{"formula": "Sc3YAlN5", "sg": "R3m", "xc": "HSE03", "theoretical bandgap energy [eV]": 0.89}